{"compound": "rhombohedral Pt₃Au₂", "space_group": "R3̄m", "method": "MACE-MPA-0 (machine-learned potential)", "remark": "without LO-TO splitting", "top optical phonon [cm⁻¹]": 151}
{"compound": "tetragonal ZrIr₂Li", "space_group": "P4/mmm", "method": "MACE-MPA-0 (machine-learned potential)", "remark": "without LO-TO splitting", "top optical phonon [cm⁻¹]": 425}
{"compound": "tetragonal ZrNbSi₂As₂", "space_group": "P4mm", "method": "HSE06 hybrid DFT", "remark": "without LO-TO splitting", "top optical phonon [cm⁻¹]": 382}
{"compound": "Mn2CdZnO4", "space_group": "I-42m", "system": "on the lattice of Mg2CdZnO4", "method": "r2SCAN meta-GGA", "remark": "without LO-TO splitting", "top optical phonon [cm⁻¹]": 553}